{"compound": "hexagonal CeAgGe", "space_group": "P6_3mc, no. 186", "method": "rev-vdW-DF2", "magnetic moment per atom [μB/atom]": 0.33}
{"compound": "tetragonal VAu", "space_group": "P4/nmm, no. 129", "method": "DFT-PBEsol", "magnetic moment per atom [μB/atom]": 0.21}
{"compound": "rhombohedral Cd2Fe3Si", "space_group": "R-3m, no. 166", "method": "r2SCAN+SOC", "magnetic moment per atom [μB/atom]": 1.25}
{"compound": "rhombohedral LaRhCo2", "space_group": "R-3m, no. 166", "method": "PBEsol+SOC", "magnetic moment per atom [μB/atom]": 0.54}